Calculated properties

With BLYP, we obtain for LuAgSn (P63mc) a density of states N(E) averaged over approximately EF ± 0.2 eV of 0.158 states/eV per atom. Calculations on CaAg2Cu4 (I4/mmm) with r2SCAN+D4 yield a density of states N(E) averaged over approximately EF ± 0.2 eV of 0.321 states/eV per atom. Calculations on CoSn2 (I4/mcm) (uniaxial strain ∥ [110]: +1.5%) with DFT (PBEsol) yield a density of states N(E) averaged over approximately EF ± 0.2 eV of 0.486 states/eV per atom, an elastic strain energy of 2.286 meV atom⁻¹ and a uniaxial stress (+ tensile, − compressive) of 2.768 GPa. Calculations on Hf2InC (R3m) with HSE06 hybrid DFT yield a density of states N(E) averaged over approximately EF ± 0.2 eV of 0.183 states/eV per atom, a mean Fermi velocity ⟨vF⟩ of 7.670 10⁵ m/s and a ΔE (vs. P63/mmc phase) of 30.26 meV atom⁻¹. Calculations on Pt2Si (Immm) with HSE06 hybrid DFT yield a density of states N(E) averaged over approximately EF ± 0.2 eV of 0.261 states/eV per atom and a mean Fermi velocity ⟨vF⟩ of 9.968 10⁵ m/s. With DFT (PBEsol), we obtain for TiSn (P6/mmm) a density of states N(E) averaged over approximately EF ± 0.2 eV of 1.095 states/eV per atom, a spin polarisation near the Fermi level of -10.47 %, a highest spin moment of any atom of 0.104 μB, a ħω_p (directional average) of 3.327 eV, a basal-plane Drude plasma energy ħω_p of 3.712 eV and a bare c-axis plasma frequency ωp,c of 2.377 eV. With HSE06 hybrid DFT, we obtain for TiPdNiGa (F-43m) a density of states N(E) averaged over approximately EF ± 0.2 eV of 0.576 states/eV per atom and a mean Fermi velocity ⟨vF⟩ of 4.252 10⁵ m/s. With PBEsol+SOC, we obtain for Heusler VNi2Sn (Fm-3m) a density of states N(E) averaged over approximately EF ± 0.2 eV of 1.227 states/eV per atom, a highest spin moment of any atom of 0.660 μB and a largest absolute orbital contribution to an atom's magnetic moment of 0.005 μB. With r2SCAN+D3(BJ), we obtain for MgPt5As (P4/mmm) a density of states N(E) averaged over approximately EF ± 0.2 eV of 0.392 states/eV per atom. With HSE06 hybrid DFT, we obtain for TaVGe (P-62m) a density of states N(E) averaged over approximately EF ± 0.2 eV of 0.142 states/eV per atom, a spin polarisation near the Fermi level of -14.28 % and a highest spin moment of any atom of 1.674 μB. Calculations on FeS (P4/nmm) (uniaxial strain ∥ [100]: +2%) with HSE06+D3(BJ) yield a density of states N(E) averaged over approximately EF ± 0.2 eV of 0.272 states/eV per atom, a mean Fermi velocity ⟨vF⟩ of 4.908 10⁵ m/s, an elastic strain energy of 1.048 meV atom⁻¹ and a uniaxial stress (+ tensile, − compressive) of 0.731 GPa. Calculations on TaAg3 (P-6m2) with rMS-RPBEl yield a density of states N(E) averaged over approximately EF ± 0.2 eV of 0.469 states/eV per atom and a mean Fermi velocity ⟨vF⟩ of 6.468 10⁵ m/s. With DFT (PBEsol), we obtain for SrN2 (I4/mmm) a density of states N(E) averaged over approximately EF ± 0.2 eV of 0.483 states/eV per atom, a mean Fermi velocity ⟨vF⟩ of 5.400 10⁵ m/s, a ħω_p (directional average) of 5.238 eV, a basal-plane Drude plasma energy ħω_p of 4.376 eV, a bare c-axis plasma frequency ωp,c of 6.633 eV and a ρ × λ (directional average) of 10.75 10⁻¹⁶ Ω m². With r2SCAN+SOC, we obtain for WTaCu2 (P-6m2) (keeping the TiTaCu2 lattice) a density of states N(E) averaged over approximately EF ± 0.2 eV of 0.678 states/eV per atom and a mean Fermi velocity ⟨vF⟩ of 4.249 10⁵ m/s. Calculations on Pt5Zn (P4/mmm) with HSEsol yield a density of states N(E) averaged over approximately EF ± 0.2 eV of 0.860 states/eV per atom. Calculations on SrYSi4 (I-4m2) (keeping the SrYAl4 lattice) with DFT (PBEsol) yield a density of states N(E) averaged over approximately EF ± 0.2 eV of 0.392 states/eV per atom.